{"compound": "BaGa2SiTe6", "space_group": "I422", "method": "r2SCAN+rVV10", "volumetric mass density [g cm⁻³]": 5.07, "energy relative to competing phases [meV per atom]": 23, "atomisation energy per atom [eV atom⁻¹]": 3.47}
{"compound": "LaTeF", "space_group": "P4/nmm", "method": "r2SCAN", "volumetric mass density [g cm⁻³]": 6.67, "energy relative to competing phases [meV per atom]": 49, "atomisation energy per atom [eV atom⁻¹]": 5.38}
{"compound": "V₃Zn₂Ga₂Al₅", "space_group": "P4mm, no. 99", "method": "r2SCAN", "volumetric mass density [g cm⁻³]": 5.45, "energy relative to competing phases [meV per atom]": 4, "atomisation energy per atom [eV atom⁻¹]": 3.65, "total DOS at the Fermi energy [per eV per atom]": 0.29}
{"compound": "Pt₂HgIn", "space_group": "I4/mmm, no. 139", "method": "PBE", "volumetric mass density [g cm⁻³]": 16.24, "energy relative to competing phases [meV per atom]": 169, "atomisation energy per atom [eV atom⁻¹]": 3.57, "total DOS at the Fermi energy [per eV per atom]": 0.28}
{"compound": "CsIrGe", "space_group": "P4/nmm, no. 129", "method": "PBE", "volumetric mass density [g cm⁻³]": 5.90, "atomisation energy per atom [eV atom⁻¹]": 4.19, "total DOS at the Fermi energy [per eV per atom]": 0.31}
{"compound": "TmIr₂P₂", "space_group": "P4/nmm, no. 129", "method": "r2SCAN", "volumetric mass density [g cm⁻³]": 12.94, "energy relative to competing phases [meV per atom]": 29, "total DOS at the Fermi energy [per eV per atom]": 0.30}
{"compound": "Chevrel-phase Mo₃Se₄", "method": "r2SCAN+rVV10", "volumetric mass density [g cm⁻³]": 6.70, "atomisation energy per atom [eV atom⁻¹]": 4.71, "total DOS at the Fermi energy [per eV per atom]": 0.648, "observed": "density = 6.81 g/cm³ (rhombohedral Chevrel phase)"}
{"compound": "ordered AgI₀.₅Cl₀.₅", "space_group": "R3̄m, no. 166", "method": "r2SCAN+rVV10", "volumetric mass density [g cm⁻³]": 6.47, "energy relative to competing phases [meV per atom]": 24, "atomisation energy per atom [eV atom⁻¹]": 2.72}
{"compound": "CoNbO₄", "space_group": "C2/m, no. 12", "method": "r2SCAN+U", "volumetric mass density [g cm⁻³]": 5.08, "energy relative to competing phases [meV per atom]": 48}
{"compound": "NpAs2", "space_group": "P4/nmm", "method": "r2SCAN", "volumetric mass density [g cm⁻³]": 9.78, "energy relative to competing phases [meV per atom]": 8, "atomisation energy per atom [eV atom⁻¹]": 4.29, "total DOS at the Fermi energy [per eV per atom]": 0.39}
{"compound": "BaAcAl₆", "space_group": "Amm2, no. 38", "method": "r2SCAN", "volumetric mass density [g cm⁻³]": 4.35, "energy relative to competing phases [meV per atom]": 18, "atomisation energy per atom [eV atom⁻¹]": 3.73, "total DOS at the Fermi energy [per eV per atom]": 0.45}
{"compound": "CsNaPd₄As₄", "space_group": "C2/m, no. 12", "method": "r2SCAN", "volumetric mass density [g cm⁻³]": 6.35, "energy relative to competing phases [meV per atom]": 16, "atomisation energy per atom [eV atom⁻¹]": 3.47, "total DOS at the Fermi energy [per eV per atom]": 0.31}
{"compound": "LiMgPtSb", "space_group": "F4̄3m, no. 216", "method": "r2SCAN+rVV10", "volumetric mass density [g cm⁻³]": 8.58, "energy relative to competing phases [meV per atom]": 124, "atomisation energy per atom [eV atom⁻¹]": 3.73, "total DOS at the Fermi energy [per eV per atom]": 0.08}
{"compound": "WO₂Cl₂", "space_group": "Cc, no. 9", "method": "r2SCAN+rVV10", "volumetric mass density [g cm⁻³]": 4.62, "energy relative to competing phases [meV per atom]": -18, "atomisation energy per atom [eV atom⁻¹]": 5.16, "observed": "WO2Cl2 (orthorhombic): density = 4.67 g/cm³ (298 K)"}
{"compound": "CdCl₂", "space_group": "P3̄1m, no. 162", "method": "r2SCAN+D4", "volumetric mass density [g cm⁻³]": 4.19, "observed": "CdCl2 (C19, R-3m): density = 4.047 g/cm³"}
{"compound": "half-Heusler TiRhSb", "method": "r2SCAN+rVV10", "volumetric mass density [g cm⁻³]": 8.03, "energy relative to competing phases [meV per atom]": -268, "atomisation energy per atom [eV atom⁻¹]": 5.45}
{"compound": "Ac₂OsGa", "space_group": "Pmmn, no. 59", "method": "r2SCAN+rVV10", "volumetric mass density [g cm⁻³]": 10.48, "energy relative to competing phases [meV per atom]": 64, "atomisation energy per atom [eV atom⁻¹]": 5.09, "total DOS at the Fermi energy [per eV per atom]": 0.75}
{"compound": "Zr3SnB", "space_group": "Pm-3m", "method": "r2SCAN+rVV10", "volumetric mass density [g cm⁻³]": 6.76, "atomisation energy per atom [eV atom⁻¹]": 6.11, "total DOS at the Fermi energy [per eV per atom]": 0.487}
{"compound": "TlAsSe₂", "space_group": "P1, no. 1", "method": "r2SCAN", "volumetric mass density [g cm⁻³]": 6.01, "energy relative to competing phases [meV per atom]": 9, "atomisation energy per atom [eV atom⁻¹]": 2.79}
{"compound": "BaSnGe₃O₉", "space_group": "P6̄c2, no. 188", "method": "r2SCAN", "volumetric mass density [g cm⁻³]": 4.79, "energy relative to competing phases [meV per atom]": 7, "atomisation energy per atom [eV atom⁻¹]": 5.13}
{"compound": "MgAu8", "space_group": "P-62m", "method": "r2SCAN", "volumetric mass density [g cm⁻³]": 16.88, "energy relative to competing phases [meV per atom]": 63, "atomisation energy per atom [eV atom⁻¹]": 3.36, "total DOS at the Fermi energy [per eV per atom]": 0.30}
{"compound": "ThUGa₆", "space_group": "Fm3̄m, no. 225", "method": "PBE", "volumetric mass density [g cm⁻³]": 8.95, "energy relative to competing phases [meV per atom]": 39, "atomisation energy per atom [eV atom⁻¹]": 3.89, "total DOS at the Fermi energy [per eV per atom]": 0.71}
{"compound": "Pt₄Cd₄Si", "space_group": "Cmmm, no. 65", "method": "r2SCAN", "volumetric mass density [g cm⁻³]": 13.37, "energy relative to competing phases [meV per atom]": 118, "atomisation energy per atom [eV atom⁻¹]": 3.91, "total DOS at the Fermi energy [per eV per atom]": 0.27}
{"compound": "cancrinite-type SiO₂ containing 12 CH₂ bridges", "method": "r2SCAN-D4", "density (calc.) [g cm⁻³]": 1.64}
{"compound": "elpasolite Na₂LiAlH₆", "method": "r2SCAN", "volumetric mass density [g cm⁻³]": 1.47, "energy relative to competing phases [meV per atom]": -10, "atomisation energy per atom [eV atom⁻¹]": 2.44, "observed": "density = 1.405 g/cm³"}
{"compound": "Mg₃Pd₂Pt", "space_group": "Cmmm, no. 65", "method": "r2SCAN", "volumetric mass density [g cm⁻³]": 8.54, "energy relative to competing phases [meV per atom]": 6, "atomisation energy per atom [eV atom⁻¹]": 3.95, "total DOS at the Fermi energy [per eV per atom]": 0.28}
{"compound": "SmNi₂Sb₂", "space_group": "P4/nmm, no. 129", "method": "r2SCAN", "volumetric mass density [g cm⁻³]": 8.71, "energy relative to competing phases [meV per atom]": 28, "total DOS at the Fermi energy [per eV per atom]": 0.39}
{"compound": "CsLiLu₂O₄", "space_group": "R3m, no. 160", "method": "r2SCAN", "volumetric mass density [g cm⁻³]": 7.63, "atomisation energy per atom [eV atom⁻¹]": 5.76}
{"compound": "CHA-SiO₂ (10 S bridges)", "method": "r2SCAN-D4", "density (calc.) [g cm⁻³]": 1.75}
{"compound": "La₂Sb", "space_group": "I4/mmm, no. 139", "method": "r2SCAN+rVV10", "volumetric mass density [g cm⁻³]": 6.81, "energy relative to competing phases [meV per atom]": -36, "atomisation energy per atom [eV atom⁻¹]": 4.84, "total DOS at the Fermi energy [per eV per atom]": 0.91, "observed": "density = 6.87 g/cm³ (298 K, X-ray density)"}
{"compound": "K₄NO₄(NO₃)", "space_group": "Cm, no. 8", "method": "r2SCAN", "volumetric mass density [g cm⁻³]": 2.45, "energy relative to competing phases [meV per atom]": 34, "atomisation energy per atom [eV atom⁻¹]": 3.61}
{"compound": "BiTeCl", "space_group": "P6₃mc, no. 186", "method": "rev-vdW-DF2", "volumetric mass density [g cm⁻³]": 6.22, "energy relative to competing phases [meV per atom]": -35}